DFT results

O3PbTi [R-3, No. 148]
functional: r²SCAN+U+rVV10
exfoliation energy (E_exf): 17.2 meV/Å²

Bi2CuPb2 [P4/mnc, No. 128], spin polarization neglected
functional: DFT (r2SCAN)
mean atomic volume: 27.9 Å3/atom

Ta12V4InSe7 [P4mm]
functional: r²SCAN+rVV10
mass per unit volume: 11.76 g/cc
atomisation energy per atom: 6.31 eV/atom
density of states at the Fermi level: 0.475 per eV per atom

O8Th3Zr [Pm-3m, No. 221]
functional: DFT (r2SCAN)
mean atomic volume: 13.7 Å3/atom

La2O7SSc2Sr2(110) [Cmmm, No. 65]
functional: DFT (r2SCAN)
specific surface energy: 0.90 J m-2

6H-perovskite Ba3Ir2O9Zr
functional: DFT (r2SCAN)
E_form: -2.45 eV/atom

BeCo3Ta2 [P63/mmc, No. 194]
functional: DFT (r2SCAN)
largest atomic magnetic moment: 0.89 Bohr magnetons
μ_0M_s: 0.00 T
magnitude of the spin polarisation P at the Fermi energy: 0.00 %
lowest energy among non-FM spin configurations, referenced to FM: -11 meV per magnetic atom

ZnAl2SnP4 [I-4]
functional: DFT (r2SCAN)
bulk modulus K: 82 GPa